Crystal & Space group & Method & Mean phonon frequency (Ge) [cm-1] & Mean phonon frequency (N) [cm-1] \\
\hline
gamma-Ge3N4 & Fd-3m & r²SCAN & 269 & 609 \\